First-principles data

cubic CsPbF3 in Pm-3m by r2SCAN → ε_elec from r2SCAN 2.84